DFT results

wurtzite boron phosphide (space group P63mc), (0001) plane strained biaxially by -0.5%; GFN1-xTB (tight binding); mean electron effective mass: 0.54 electron masses [measured: unstrained BP (zincblende, F-43m): electron mass = 0.67 m_e (300 K)]
Co-Al compound CoAl7 (space group P-6m2); GGA-PBE; net magnetic moment: 0.0 μB per atom
TaSiC2 (space group P63mc), P3m1 ordering, 50% unlike pairs; GGA-PBEsol; energy relative to the P3m1 order with 25% unlike pairs: 81.78 meV/atom
ScTaIn2As2 (space group F222), +0.75% biaxial strain in the (001) plane; GGA-PBEsol; lattice constant a: 5.359 Å; lattice constant b: 9.187 Å; lattice constant c: 9.302 Å; density: 8.780 g/cm³; mean distance to the nearest neighbour: 2.790 Å; shortest distance from As to its first shell of neighbours: 2.791 Å
platinum tantalum vanadium sulfide PtTaVS6, 2D slab; LDA; density of states within about 0.2 eV of the Fermi level: 0.576 states/eV per atom; spin polarisation near the Fermi level: 87.07 %; largest spin moment on one atom: 1.278 μB
HfSnS2Se2 (space group Cm), +0.8% biaxial strain in the (001) plane; MACE-MPA-0 (machine-learned potential); volume: 26 Å³ per atom
iron nickel hafnium oxide FeNiHf2O6 (space group R3); GGA-PBEsol; volume: 11 Å³ per atom
strontium ruthenium tin oxide Sr2RuSnO6 (space group I4/m); GGA-PBEsol (remark: not the ground state); net magnetic moment: 0.2 μB per atom
Ta-Nb-Mo-Co compound TaNb2MoCo8 (space group R3m); MACE-MPA-0 (machine-learned potential); elastic constant C44: 74.63 GPa
cadmium vanadium nitride CdVN2 (space group R-3m), fixed MnVN2 cell; GGA-PBEsol; mean Fermi velocity: 1.874 10⁵ m/s; largest spin moment on one atom: 0.756 μB
Co-Pt-Ni compound CoPt2Ni (space group Cmmm), (100) plane strained biaxially by +1.5%; optB86b-vdW (remark: not the ground state); net magnetic moment: 0.0 μB per atom
WSSe, 2D slab, both in-plane lattice constants changed by -1%; r²SCAN; hole mass (harmonic mean over directions): 0.449 m_e; energy relative to the unstrained cell: 3.468 meV/atom; mean in-plane stress, positive in tension: -1.793 N/m
yttrium aluminum nitride Y3AlN4 (space group P3m1), fixed In3AlN4 cell; PET-OMAD-S (machine-learned potential); shear modulus (Hill average): 22.71 GPa; Young's modulus (Hill average): 65.50 GPa; elastic constant C11: 222.9 GPa; elastic constant C12: 171.1 GPa; elastic constant C13: 165.7 GPa; elastic constant C33: 242.4 GPa
magnesium cadmium zinc oxide MgCdZnO3 (space group P21), (001) plane strained biaxially by +1.5%; MACE-MPA-0+D3(BJ) (machine-learned potential); energy relative to the unstrained cell: 2.270 meV/atom; mean in-plane stress, positive in tension: 1.700 GPa
ordered Na0.5Li0.5YS2 (space group P-1), P-1 configuration; HSE06 (remark: doubtful: it includes the strain energy of another functional's geometry); energy relative to the C2/m order: 21.84 meV/atom
ordered LiCuSe0.5Te0.5 (space group P4mm); HSE06; computed smallest direct gap: 1.772 eV
yttrium scandium tantalum oxide YScTa2O8 (space group C2), (001) plane strained biaxially by +1%; RPBE; computed band gap: 3.8 eV
ordered Mg0.5Zn0.5O (space group P3m1); rigid-ion Morse (force field); volume: 12 Å³ per atom
Zn2PH (space group P-6m2); r²SCAN; volume: 16 Å³ per atom
Co-Al-Cu compound CoAlCu2 (space group P4mm); EAM (force field) (remark: doubtful: it relaxed to a cell whose proportions differ from the given one's by over 8%); volume: 13 Å³ per atom
Pt6GeSi2 (space group P31m), (0001) plane strained biaxially by +1.5%; WC (remark: doubtful: the cell's symmetry or starting geometry may have kept it from a lower structure); density of states within about 0.2 eV of the Fermi level: 0.181 states/eV per atom
titanium vanadium oxide TiVO4 (space group I-4m2), [001] axis strained uniaxially by +1%; GGA-PBE; net magnetic moment: 0.2 μB per atom
Fe4CoGeC2 (space group I4/mcm); GGA-PBE; lattice constant a: 5.592 Å; lattice constant c: 9.883 Å
Hf3Zr2C2N3 (space group Cm), (100) plane strained biaxially by +3%; GGA-PBE; volume: 13 Å³ per atom
ordered Ba0.5Ca0.5ZrO3 (space group P4/mmm); GGA-PBE; density: 5.200 g/cm³; mean distance to the nearest neighbour: 2.244 Å; lattice constant a: 4.176 Å; lattice constant c: 8.348 Å; mean distance from the Ba site to its 12 nearest neighbours: 2.996 Å
CdCu3SnSiO8 (space group R3m), (0001) plane strained biaxially by -2%; GGA-PBEsol; lattice constant a: 5.656 Å; lattice constant c: 16.73 Å; density: 6.209 g/cm³; mean distance to the nearest neighbour: 1.855 Å; shortest distance from Cu to its first shell of neighbours: 1.929 Å; longest distance from Cu to its first shell of neighbours: 2.297 Å
TiVMnFe (space group P4mm), at 5 GPa; GGA-PBEsol (remark: doubtful: the average over energy may be far from the value at the Fermi level itself, and can even change the other way); density of states within about 0.2 eV of the Fermi level: 0.286 states/eV per atom
Y2CoGa8 (space group P4/mmm), +2% uniaxial strain along [001], other dimensions held; GGA-PBE; density of states within about 0.4 eV of the Fermi level: 0.372 states/eV per atom; energy relative to the unstrained cell: 3.231 meV/atom; uniaxial stress, positive in tension: 2.757 GPa
zirconium tin sulfide ZrSnS4, 2D slab; BLYP; electron affinity: 6.1 eV
SnGeO4 (space group P21/c), +1% biaxial strain in the (001) plane; PET-OMat-S (machine-learned potential); energy relative to the unstrained cell: 1.976 meV/atom; mean in-plane stress, positive in tension: 2.792 GPa
Ba2ZrTiO6 (space group Fm-3m), -0.8% biaxial strain in the (110) plane; GGA-PBEsol; lowest optical phonon at the zone centre (negative if imaginary): 101.6 cm⁻¹; mean electronic relative permittivity: 5.677; long-wavelength refractive index (mean over directions): 2.383
Si2GeSb4 (space group P21/m); GGA-PBE; density of states within about 0.4 eV of the Fermi level: 0.354 states/eV per atom